First-principles data

* ordered TiNiGe₀.₅Si₀.₅ (space group Pmn2₁, no. 31): optB88-vdW calculated VBM–CBM gap 0.0 eV
* Sb₂S₃ (antimony(III) sulfide) (space group Pnma, no. 62), two-dimensional structure, 1L: HSE06@PBE electron affinity 4.0 eV
* rhombohedral bismuth triselenide (space group R3̄m, no. 166), two-dimensional structure, 1L: PBE+rVV10L electron affinity 5.0 eV
* (101) As₂Fe₂K surface (space group I4/mmm, no. 139), 7.1 Å slab: DFT (PBE) (remark: doubtful: it includes the strain energy of another functional's geometry) surface energy γ 0.9 J m⁻²
* ordered Hf₀.₇₅Zr₀.₂₅Se₁.₂₅S₀.₇₅, two-dimensional structure: DFT (PBE) formation enthalpy -1.4 eV per atom
* spinel zinc gallium oxide, neutral Ga_Zn, 28-atom supercell: DFT (r2SCAN) (remark: doubtful) total spin magnetic moment of the cell 0.222 μ_B, maximum spin magnetic moment on a single atom 0.046 μ_B
* W2MoS3Se3, P substituting for Se (site 3 of 3) in a sheet, 16.7% P: DFT (PBEsol) (remark: doubtful) total spin magnetic moment of the cell 0.427 μ_B, maximum spin magnetic moment on a single atom 0.060 μ_B
* C₃NbTa₃ (space group Cm, no. 8): DFT (PBE) volume 12 Å3/atom